## amorphous 2:1:1 indium-gallium-zinc oxide, In atom (bonded to 5 O; 3.50 Å from the defect) at an O vacancy holding two H (charge 0; as two H on metals; the missing O was bonded to 2 In and 2 Zn; nearest metals Zn at 2.0 Å, In at 2.1 Å, In at 2.2 Å, Zn at 2.5 Å and Zn at 3.4 Å)
LAK on r²SCAN geometries results
remark: such values missed their lab check, which had only other elements; a learned potential made the glass; the sign means little, as η is near 1
¹¹⁵In quadrupole coupling C_Q (eQV_zz/h): -160 MHz

## amorphous In-Ga-O with In:Ga = 1:1, In atom (bonded to 6 O; 3.06 Å from the defect) at interstitial H (charge -1; as H on metal; nearest metals Ga at 1.5 Å, In at 1.9 Å, In at 3.1 Å, Ga at 3.2 Å and Ga at 3.2 Å)
HSE06 on r²SCAN geometries results
remark: such values missed their lab check, which had only other elements; a learned potential made the glass; usually not the lowest form at this charge
¹¹⁵In quadrupole coupling C_Q (eQV_zz/h): 306 MHz

## amorphous In-Ga-Zn oxide (In:Ga:Zn = 3:1:1), In atom (bonded to 5 O; 3.58 Å from the defect) at an O vacancy holding one H (charge -1; as H on metal; the missing O was bonded to 3 In; nearest metals In at 1.8 Å, In at 1.9 Å, In at 2.1 Å, Ga at 3.5 Å and In at 3.7 Å)
r²SCAN results
remark: such values missed their lab check, which had only other elements; a learned potential made the glass; it may ionize in a larger cell; metals trap two of the electrons, and in HSE06 such forms are almost never as stable as charge +1
¹¹⁵In quadrupole coupling C_Q (eQV_zz/h): 378 MHz
η (EFG): 0.28

## underdense amorphous InGaZnO4 of density 4.75 g/cm³, In atom (with a share of the trapped electrons; neighbours O at 2.11, 2.18, 2.19 and 2.39 Å; nearest metal In at 2.72 Å; 3.56 Å from the defect) at interstitial H (charge -1; as a hydroxyl; nearest metals Ga at 2.4 Å, Zn at 2.6 Å, In at 2.8 Å, Zn at 3.3 Å and Zn at 3.4 Å)
HSE06 on r²SCAN geometries results
remark: such values missed their lab check, which had only other elements; a learned potential made the glass; metals trap two of the electrons, and in HSE06 such forms are almost never as stable as charge +1; includes a lasting rearrangement of the glass
¹¹⁵In quadrupole coupling C_Q (eQV_zz/h): -321 MHz
η (EFG): 0.53

## amorphous 3:1:2 indium-gallium-zinc oxide, In atom (bonded to 5 O; 2.83 Å from the defect) at interstitial H (charge -1; as H on metal; nearest metals Zn at 1.7 Å, In at 1.9 Å, In at 2.8 Å, Zn at 3.0 Å and Zn at 3.2 Å)
LAK on r²SCAN geometries results
remark: such values missed their lab check, which had only other elements; a learned potential made the glass; usually not the lowest form at this charge; includes a lasting rearrangement of the glass; the sign means little, as η is near 1
¹¹⁵In quadrupole coupling C_Q (eQV_zz/h): 126 MHz

## amorphous In-Zn oxide (In:Zn = 2:1), In atom (bonded to 5 O; 3.84 Å from the defect) at an O vacancy holding one H (charge -1; as H on metal; the missing O was bonded to 3 In and 1 Zn; nearest metals In at 1.8 Å, In at 2.0 Å, Zn at 2.1 Å, In at 3.2 Å and In at 3.4 Å)
LAK on r²SCAN geometries results
remark: such values missed their lab check, which had only other elements; a learned potential made the glass; it may ionize in a larger cell; metals trap two of the electrons, and in HSE06 such forms are almost never as stable as charge +1; includes a lasting rearrangement of the glass
¹¹⁵In quadrupole coupling C_Q (eQV_zz/h): 165 MHz

## amorphous 2:3:1 indium-gallium-zinc oxide, In atom (with a share of the trapped electrons; neighbours O at 2.08, 2.15 and 2.20 Å; nearest metal Ga at 2.75 Å; 1.77 Å from the defect) at an O vacancy (charge 0; the missing O was bonded to 1 In and 3 Ga; nearest metals In at 1.8 Å, Ga at 2.0 Å, Ga at 2.3 Å, Ga at 2.3 Å and Zn at 3.5 Å)
HSE06 on r²SCAN geometries results
remark: such values missed their lab check, which had only other elements; a learned potential made the glass
¹¹⁵In quadrupole coupling C_Q (eQV_zz/h): -309 MHz
η (EFG): 0.70

## amorphous 5:1:6 indium-gallium-zinc oxide, In atom (bonded to 5 O; to 6 O without the defect; 3.26 Å from the defect) at interstitial H (charge -1; as a hydroxyl; nearest metals Zn at 2.3 Å, Zn at 2.4 Å, Zn at 2.8 Å, Zn at 2.8 Å and In at 2.8 Å)
LAK on r²SCAN geometries results
remark: such values missed their lab check, which had only other elements; a learned potential made the glass; it may ionize in a larger cell; metals trap two of the electrons, and in HSE06 such forms are almost never as stable as charge +1; includes a lasting rearrangement of the glass
¹¹⁵In quadrupole coupling C_Q (eQV_zz/h): 286 MHz